Computed values

- α-quartz SiO₂ (space group P3₂21), pair made of a C-for-Si substitution and a C-for-O substitution (C_{Si}–C_{O}), charge +1, spin 1/2, about C1 symmetry, nucleus: Si with 4 O at 1.59 to 1.70 Å, 4.01 Å from the atom with the most spin: hybrid DFT (HSE06) (remark: the isotropic part lacks core polarization) eigenvalue of A(²⁹Si) closest to zero -4.43 MHz, intermediate-magnitude principal value of the ²⁹Si hyperfine tensor -4.45 MHz, silicon-29 hyperfine interaction along the principal axis of strongest coupling -6.88 MHz
- 4H-SiC (space group P63mc), As on Si's site next to interstitial C, 4H polytype, charge 0, spin 1/2, on the hexagonal site of Si, about Cs symmetry, nucleus: Si with 5 C at 1.85 to 2.16 Å, 2.16 Å from the atom with the most spin, mean of 2 alike: hybrid DFT (HSE06) (remark: the isotropic part lacks core polarization) eigenvalue of A(²⁹Si) closest to zero -32.7 MHz, intermediate-magnitude principal value of the ²⁹Si hyperfine tensor -35.4 MHz, silicon-29 hyperfine interaction along the principal axis of strongest coupling -42.7 MHz
- beta-Si3N4 (space group P63/m), interstitial Fe, charge +1, spin 3/2, about S6 symmetry, nucleus: Si with 4 N at 1.72 to 1.76 Å, 3.47 Å from the atom with the most spin, mean of 6 alike: hybrid DFT (HSE06) (remark: the isotropic part lacks core polarization) eigenvalue of A(²⁹Si) closest to zero 0.20 MHz, intermediate-magnitude principal value of the ²⁹Si hyperfine tensor 1.21 MHz, silicon-29 hyperfine interaction along the principal axis of strongest coupling 1.31 MHz
- Si-I, Mn on a lattice site (Mn_{Si}), charge -1, spin 2, about Cs symmetry, nucleus: Si with 4 Si at 2.33 to 2.36 Å, 3.89 Å from the atom with the most spin, mean of 2 alike: hybrid DFT (HSE06) (remark: may be spin-contaminated; the isotropic part lacks core polarization) eigenvalue of A(²⁹Si) closest to zero -4.68 MHz, intermediate-magnitude principal value of the ²⁹Si hyperfine tensor -4.86 MHz, silicon-29 hyperfine interaction along the principal axis of strongest coupling -6.40 MHz
- Si2N2O (space group Cmc21), vacancy of N next to a vacancy of Si, charge +1, spin 1, about C1 symmetry, nucleus: Si with 2 O at 1.63 to 1.64 Å and 2 N at 1.72 to 1.93 Å, part of the defect, 3.31 Å from the atom with the most spin: hybrid DFT (HSE06) (remark: the isotropic part lacks core polarization) eigenvalue of A(²⁹Si) closest to zero -6.10 MHz, intermediate-magnitude principal value of the ²⁹Si hyperfine tensor -7.10 MHz, silicon-29 hyperfine interaction along the principal axis of strongest coupling -11.4 MHz
- zinc-blende Si₀.₅Ge₀.₅, pair made of a Si-site vacancy and a Ge-site vacancy (V_{Si}–V_{Ge}), an ordered alloy, charge -3, spin 1/2, about C1 symmetry, nucleus: Si with 3 Ge at 2.41 to 2.51 Å, 4.28 Å from the atom with the most spin: hybrid DFT (HSE06) (remark: sensitive to the k-mesh; rough, as it's sensitive to the k-mesh; the isotropic part lacks core polarization) eigenvalue of A(²⁹Si) closest to zero -69.1 MHz, intermediate-magnitude principal value of the ²⁹Si hyperfine tensor -69.5 MHz, silicon-29 hyperfine interaction along the principal axis of strongest coupling -86.3 MHz
- tetragonal HfSiO₄ (space group I4₁/amd), P-for-Si substitution (P_{Si}), charge -2, spin 1/2, about C1 symmetry, nucleus: Si with 4 O at 1.66 to 1.75 Å and 1 P at 2.44 Å, 2.44 Å from the atom with the most spin: hybrid DFT (HSE06) (remark: this charge is never the stable one; the isotropic part lacks core polarization) eigenvalue of A(²⁹Si) closest to zero -42.1 MHz, intermediate-magnitude principal value of the ²⁹Si hyperfine tensor -42.3 MHz, silicon-29 hyperfine interaction along the principal axis of strongest coupling -57.4 MHz